Computed values

Crystal, Symmetry, Functional, Mean electron mass [m_e]
Sr2SI2, R-3m, r2SCAN+rVV10, 0.80
C4H4N6O7, P-1, r2SCAN+rVV10, 15.00
CaPd2F8, C2/m, r2SCAN, 3.10
Sr4SBr6, P42/nmc, r2SCAN+rVV10, 0.37
SrCa2BN3, P4/mmm, r2SCAN, 0.41
cubic Pb2ScTaO6, Fm-3m, r2SCAN, 0.30
LaPTe, Pnma, r2SCAN+rVV10, 0.88
Cs3PdH7, P4/mbm, r2SCAN, 0.73
Ba3ScB9O18, P63/m, r2SCAN, 24.00
Na3BaSr2Sb3, Amm2, r2SCAN+rVV10, 0.35
Nd2GeB2O8, Pbcn, r2SCAN, 0.79
TlPuSiS4, P-1, r2SCAN+rVV10, 11.00
CaPb2I6, R-3m, r2SCAN+rVV10, 0.42
Ba3Ta2Se9, P21/c, r2SCAN+rVV10, 1.20
Li3CeY2Te6, C2/m, r2SCAN+rVV10, 0.51
Bi2MgO5, Pbca, r2SCAN, 0.47
Ca3Tm2UN6, C2/m, r2SCAN, 4.30
C16H12AgClN2O4S, P-1, r2SCAN+rVV10, 5.60
Ba2CeThN4, P2/m, r2SCAN, 0.49
CsCaTmCl6, P312, r2SCAN+rVV10, 3.80
n = 2 Ruddlesden–Popper phase SrPr2Al2O7, -, r2SCAN, 0.61
Mn2VF6, P42/mnm, r2SCAN+U, 0.56
Sc3InS6, R3, r2SCAN, 0.91
CaAuF6, P-1, r2SCAN, 8.90